Computed values

rhombohedral Ti2Si2MoC5 (space group R3m, rhombohedral), Sb_Si defect (site 2 of 2), site fraction 1/8 / r2SCAN+D3(BJ)-ATM / substitutional energy: 2.48 eV
α-spodumene (AlLiSi2O6), (001)-oriented surface, 9.8 Å thick film / DFT-HSE06 / conduction band minimum below the vacuum level: 2.37 eV
trigonal SbS (space group P-3m1, trigonal) / r2SCAN+D4 / computed HOMO-LUMO gap: 0.000 eV
tetragonal GaNi14Ta (space group P4/mmm, tetragonal), Mn_Ni defect (site 1 of 5), site fraction 1/28 / DFT-r2SCAN / D(E) averaged from about 0.4 eV below to about 0.4 eV above EF: 0.883 states/eV per atom / spin polarisation in the vicinity of the Fermi level: -57.99 % / M_tot per cell: 15.6 μB / maximum atom-resolved spin moment: 3.750 μB
trigonal Y2CI2 (space group P-3m1, trigonal), neutral v_C defect, 45-atom simulation cell / DFT (LDA) (remark: doubtful) / M_tot per cell: 0.002 μB
Sr2PbO4-type SnCd2O4, Ge_Sn defect, site fraction 1/4 / DFT (LDA) / substitutional energy: 0.08 eV
rhombohedral ZrBaP2 (space group R-3m, rhombohedral), neutral v_Zr defect, 28-atom simulation cell / DFT-PBEsol (remark: doubtful: the average over energy may be far from the value at the Fermi level itself, and can even change the other way) / D(E) averaged from about 0.4 eV below to about 0.4 eV above EF: 0.486 states/eV per atom
tetragonal Bi2PdLa (space group P4/nmm, tetragonal), (101)-oriented surface, 8.4 Å thick film / r2SCAN+SOC / γ_surf: 0.62 J/m^2
rhombohedral MgCN2 (space group R-3m, rhombohedral), Sb_C defect, site fraction 1/8 / BEEF-vdW / M_tot per cell: 0.999 μB / maximum atom-resolved spin moment: 0.202 μB
tetragonal GaCuPt2Sr (space group I-4m2, tetragonal) / HISS / computed VBM–CBM gap: 0.00 eV
orthorhombic Cu6Au5Ni (space group Cmmm, orthorhombic), (010)-oriented surface, 11.7 Å thick film / r2SCAN+rVV10 / work function Φ: 4.87 eV
monoclinic Cu2Ag3Co (space group C2/m, monoclinic) / DFT-PBEsol / lowest optical phonon frequency at Γ (imaginary shown as negative): 79.43 cm-1